When AlBaSiH (space group P3m1, no. 156) is calculated with HSE06+BSE, the median ħω of optical transitions is 2.972 eV. We ran HSE06+BSE on RhPS (space group P213) and found that its median ħω of optical transitions is 4.029 eV. We ran HSE06 on CdAg$_2$GeS$_4$ (space group Pmn2$_1$, no. 31) and found that its median ħω of optical transitions is 6.709 eV. We ran PBEsol on Ag$_2$BaO$_2$ (space group I4$_1$/amd, no. 141) and found that its median ħω of optical transitions is 4.793 eV. When Ga$_3$Al$_3$N$_5$P (space group P1, no. 1) is calculated with B1WC, the median ħω of optical transitions is 7.979 eV. We ran PBEsol on Ge substituting for Be in BeO (space group P42/mnm) (1 in 16) and found that its median ħω of optical transitions is 11.78 eV. When Cd2HfTiO6 (space group R3) is calculated with r²SCAN, the median ħω of optical transitions is 7.481 eV and the mixing enthalpy with respect to R-3 CdHfO$_3$ and R-3 CdTiO$_3$ is 5.578 meV atom⁻¹. When WMo$_3$Zr$_2$O$_{16}$ (space group P1, no. 1) is calculated with r²SCAN, the median ħω of optical transitions is 7.089 eV and the mixing enthalpy with respect to C2/c ZrMo$_2$O$_8$ and C2/c ZrW$_2$O$_8$ is 0.697 meV atom⁻¹. We ran DD-RSH-CAM on wurtzite BeSe and found that its median ħω of optical transitions is 7.932 eV. When BiGa2AlN4 (space group Ama2) is calculated with HSE06, the median ħω of optical transitions is 6.683 eV. When neutral Ar in an interstitial position (Ar$_\text{i}$) in RhLiSe$_2$ (space group P-3m1, no. 164) (supercell size: 36 atoms) is calculated with MGGAC, the median ħω of optical transitions is 3.052 eV. We ran DD-RSH-CAM on V$_2$NbTaPbO$_{11}$ (space group R3m, no. 160) and found that its median ħω of optical transitions is 8.820 eV. When Ca$_4$H$_7$F (space group P-43m, no. 215) is calculated with r2SCAN0, the median ħω of optical transitions is 9.036 eV. We ran HLE16 on Al4C3 (space group C2/m) and found that its median ħω of optical transitions is 6.117 eV. We ran MS-PBEl on Mg$_2$Si (space group Fm-3m, no. 225) and found that its median ħω of optical transitions is 3.144 eV. When GeSeTe (space group I2$_1$2$_1$2$_1$, no. 24) is calculated with evGW0@PBEsol, the median ħω of optical transitions is 4.345 eV. We ran PBEsol on Na$_6$AsPS$_8$ (space group Pm, no. 6) and found that its median ħω of optical transitions is 6.441 eV and its mixing enthalpy with respect to Pmn21 Na$_3$AsS$_4$ and Pmn21 Na$_3$PS$_4$ is 0.252 meV atom⁻¹. We ran HSE06 on Na3AsS4 (space group Pmn21) and found that its median ħω of optical transitions is 7.915 eV. We ran r²SCAN on Al$_2$K$_2$SeS$_3$ (space group P1, no. 1) and found that its median ħω of optical transitions is 7.519 eV and its mixing enthalpy with respect to C2/c KAlS$_2$ and C2/c KAlSe$_2$ is 1.615 meV atom⁻¹. We ran r²SCAN on rock-salt PbSe (space group Fm-3m) and found that its median ħω of optical transitions is 2.895 eV. We ran r²SCAN on BiNa$_3$O$_4$ (space group I4/mmm, no. 139) and found that its median ħω of optical transitions is 5.286 eV. When La3AuO6 (space group P2/m) is calculated with PBEsol, the median ħω of optical transitions is 7.171 eV. When V$_2$Mg$_3$O$_8$ (space group R-3m, no. 166) is calculated with PBEsol, the median ħω of optical transitions is 6.559 eV. When Th$_3$As$_4$ (space group I-43d, no. 220) is calculated with r²SCAN, the median ħω of optical transitions is 2.886 eV. We ran TASK on SnSr$_4$S$_5$ (space group I4/m, no. 87) and found that its median ħω of optical transitions is 6.104 eV. We ran HSE06+D3(BJ) on BiSn$_2$SbSe$_6$ (space group R3, no. 146) and found that its median ħω of optical transitions is 3.527 eV. When Cd2Nb2O7 (space group C2/m) is calculated with PBEsol, the median ħω of optical transitions is 7.176 eV. When Ge$_2$Mg$_2$Se$_3$Te (space group Cm, no. 8) is calculated with HSE06, the median ħω of optical transitions is 3.658 eV. When pyrite-type SnO2 (space group Pa-3) is calculated with r²SCAN, the median ħω of optical transitions is 8.994 eV. When InAuZr (space group F-43m, no. 216) is calculated with r²SCAN, the median ħω of optical transitions is 2.405 eV. When Si (space group P4$_3$2$_1$2, no. 96) is calculated with HSE06, the median ħω of optical transitions is 3.746 eV. We ran HSE06 on CsKLi2TiSe4 (space group P2) and found that its median ħω of optical transitions is 6.603 eV and its mixing enthalpy with respect to C222 K$_2$Li$_2$TiSe$_4$ and C222 Cs$_2$Li$_2$TiSe$_4$ is 1.915 meV atom⁻¹.